Formula & Space group & Case & Method & Result \\
\hline
intermetallic Sc8Co2Ru & C2/m & - & r²SCAN+rVV10 & volumetric mass density 4.55 g/cm³; E_hull (compound itself excluded from the hull) 41 meV per atom; atomization energy per atom 4.78 eV/atom; electronic DOS g(EF) 1.05 per eV per atom \\
Y4Te3 & Cmmm & - & DFT (r2SCAN) & volumetric mass density 5.63 g/cm³; E_hull (compound itself excluded from the hull) 114 meV per atom; atomization energy per atom 4.55 eV/atom; electronic DOS g(EF) 0.64 per eV per atom \\
cadmium zinc platinum telluride Cd11Zn4PtTe16 & I-42m & - & r²SCAN+rVV10 & volumetric mass density 6.02 g/cm³; E_hull (compound itself excluded from the hull) 64 meV per atom; atomization energy per atom 2.56 eV/atom \\
GaGe2Sb & R3m & - & r²SCAN+rVV10 & volumetric mass density 5.47 g/cm³; E_hull (compound itself excluded from the hull) 61 meV per atom; atomization energy per atom 3.53 eV/atom; electronic DOS g(EF) 0.02 per eV per atom \\
intermetallic Gd2CoSn6 & Cmmm & - & DFT (r2SCAN) & volumetric mass density 8.19 g/cm³; E_hull (compound itself excluded from the hull) 15 meV per atom; atomization energy per atom 3.99 eV/atom; electronic DOS g(EF) 0.43 per eV per atom \\
Ga26AlN27 & Fm-3m & - & r²SCANh & volumetric mass density 7.38 g/cm³; E_hull (compound itself excluded from the hull) 469 meV per atom \\
intermetallic LaPtCuSn2 & P21/m & - & DFT (r2SCAN) & volumetric mass density 9.52 g/cm³; E_hull (compound itself excluded from the hull) 1 meV per atom; atomization energy per atom 4.77 eV/atom; electronic DOS g(EF) 0.42 per eV per atom \\
Hf3CN2 & Immm & - & DFT (PBEsol) & volumetric mass density 13.62 g/cm³; E_hull (compound itself excluded from the hull) -2 meV per atom; electronic DOS g(EF) 0.27 per eV per atom \\
Pt3Sn & Pmmn & no spin & DFT (r2SCAN) & volumetric mass density 17.82 g/cm³; atomization energy per atom 5.34 eV/atom; electronic DOS g(EF) 0.374 per eV per atom \\
calcium zinc oxide CaZn4O5 & P3m1 & - & r²SCAN+rVV10 & volumetric mass density 4.98 g/cm³; E_hull (compound itself excluded from the hull) 105 meV per atom; atomization energy per atom 4.18 eV/atom \\
hafnium aluminum carbide Hf3Al3C5 & P63/mmc & - & r²SCAN+rVV10 & volumetric mass density 8.64 g/cm³; E_hull (compound itself excluded from the hull) -4 meV per atom; atomization energy per atom 7.08 eV/atom; electronic DOS g(EF) 0.07 per eV per atom \\
rhodium tin boride Rh3SnB & Pm-3m & - & DFT (r2SCAN) & volumetric mass density 10.47 g/cm³; E_hull (compound itself excluded from the hull) 57 meV per atom; atomization energy per atom 5.55 eV/atom; electronic DOS g(EF) 0.30 per eV per atom \\